DFT results

Crystal & Space group & Method & Calculated band gap [eV] \\
\hline
triclinic CuAg3Cd2Ge2S2Te6 & P1, triclinic & r2SCAN meta-GGA & 0.22 \\